Calculated properties

Compound & System & Functional & Remark & Result \\
\hline
ZrCp(NMe2)3 adsorbed on bare monoclinic HfO2(-111) & molecular adsorption, coverage 0.76 nm⁻² & r2SCAN+rVV10 & - & deformation energy of the surface 1.48 eV; deformation energy of the adsorbate 2.84 eV; interaction energy of the deformed adsorbate and surface -7.47 eV; nonlocal dispersion term of the adsorption energy -1.24 eV \\
ZrCp(NMe2)3 adsorbed on bare α-Al2O3(0001) & coverage 0.73 per nm², intact & r2SCAN+rVV10 & partly dissociated, with a bond stretched by over 18%; at best metastable, as a reacted form is lower in r2SCAN+rVV10 & deformation energy of the surface 2.19 eV; deformation energy of the adsorbate 5.52 eV; interaction energy of the deformed adsorbate and surface -11.94 eV; nonlocal dispersion term of the adsorption energy -1.12 eV \\
GeCl2 adsorbate on the (101) surface of α-cristobalite SiO2 with a single silanol coverage of 4.9 per nm² & molecular adsorption, coverage 0.61 nm⁻² & r2SCAN+rVV10 & - & deformation energy of the surface 0.24 eV; deformation energy of the adsorbate 0.07 eV; interaction energy of the deformed adsorbate and surface -1.25 eV; nonlocal dispersion term of the adsorption energy -0.21 eV; zero-point energy change on adsorption 0.02 eV; highest harmonic wavenumber of the adsorbate 351 cm-1 \\
atomic H adsorbed on Si0.5Ge0.5(100)-(2×1), with one Cl on each dimer atom & coverage of 0.82 × 10¹⁴ cm⁻² & r2SCAN+rVV10 & one random arrangement of the alloy; a bond of the surface opens & deformation energy of the surface 2.23 eV; interaction energy of the deformed adsorbate and surface -3.75 eV; nonlocal dispersion term of the adsorption energy -0.05 eV; zero-point energy change on adsorption 0.22 eV; highest harmonic wavenumber of the adsorbate 2165 cm-1 \\
Hf(NMe2)4 adsorbed on fluorinated wurtzite ZnO(10-10), with 11.9 F per nm² & coverage 0.50 per nm², intact & r2SCAN+rVV10 & the surface is metastable, as it has a lower form; a bond of the surface opens & deformation energy of the surface 2.02 eV; deformation energy of the adsorbate 1.45 eV; interaction energy of the deformed adsorbate and surface -6.41 eV; nonlocal dispersion term of the adsorption energy -0.80 eV \\
(3-aminopropyl)triethoxysilane adsorbed on TiN(111), with a full layer of O in the places of the next N, and H on one O in three & molecular adsorption, coverage 0.62 nm⁻² & r2SCAN+rVV10 & an idealized termination; at best metastable, as a reacted form is lower in r2SCAN+rVV10 & deformation energy of the surface 0.48 eV; deformation energy of the adsorbate 0.12 eV; interaction energy of the deformed adsorbate and surface -2.49 eV; nonlocal dispersion term of the adsorption energy -0.75 eV \\
SiMe3(NHSiMe3) adsorbed on Ru(0001), with a quarter layer of O in hcp hollows (2×2) & molecular adsorption, coverage 0.99 nm⁻² & r2SCAN+rVV10 & - & deformation energy of the surface 0.04 eV; deformation energy of the adsorbate 0.19 eV; interaction energy of the deformed adsorbate and surface -1.61 eV; nonlocal dispersion term of the adsorption energy -0.81 eV \\
BuNH2 adsorbed on Si(100)-(2×1), with one H on each dimer atom & molecular adsorption, coverage 0.85 nm⁻² & r2SCAN+rVV10 & - & deformation energy of the surface 0.02 eV; deformation energy of the adsorbate 0.01 eV; interaction energy of the deformed adsorbate and surface -0.41 eV; nonlocal dispersion term of the adsorption energy -0.24 eV \\
XeF2 adsorption on Ge(100)-2×1 with a single H on each atom of every dimer & molecular adsorption, coverage 0.78 nm⁻² & r2SCAN+rVV10 & at best metastable, as a reacted form is lower in r2SCAN+rVV10 & deformation energy of the surface 0.05 eV; deformation energy of the adsorbate 0.01 eV; interaction energy of the deformed adsorbate and surface -0.34 eV; nonlocal dispersion term of the adsorption energy -0.25 eV; zero-point energy change on adsorption 0.01 eV; highest harmonic wavenumber of the adsorbate 527 cm-1 \\
N2H4 adsorbed on hydroxylated anatase TiO2(001), with 4.7 terminal OH per nm² & coverage 0.78 per nm², intact & r2SCAN+rVV10 & the real surface's reconstruction is left out & deformation energy of the surface 0.65 eV; deformation energy of the adsorbate 0.03 eV; interaction energy of the deformed adsorbate and surface -1.85 eV; nonlocal dispersion term of the adsorption energy -0.27 eV; zero-point energy change on adsorption 0.12 eV; highest harmonic wavenumber of the adsorbate 3532 cm-1 \\